Computed values

CNH<sub>2</sub>* → NH<sub>2</sub>* + C* on Mo(110) by optB88-vdW//rev-vdW-DF2 (remark: the same calculation in rev-vdW-DF2 missed its lab check) → activation energy (E<sub>a</sub>) relative to the adsorbed reactant state 1.03 eV
the reaction Ru(acac)3* → Ru(CH3C(O)CHC(CH2)O)(acac)2* + H* on Ru(0001) precovered with 1.3 acac per nm², 1.59 nm² cell, acac: acetylacetonate by RPBE//rev-vdW-DF2 (remark: the reactant is unbound in this method, so this means little) → activation energy (E<sub>a</sub>) relative to the adsorbed reactant state 0.11 eV